First-principles data

Q: What does SCAN give for GeSi5 (#12) (ε_[001] = -1.5%, uniaxial)?
A: The energy relative to the unstrained cell is 3.204 meV/atom and the uniaxial stress, positive in tension is -3.329 GPa.

Q: What does DFT (LDA) give for MgAg2 (Immm)?
A: The lowest optical phonon at the zone centre (negative if imaginary) is 112.8 cm⁻¹.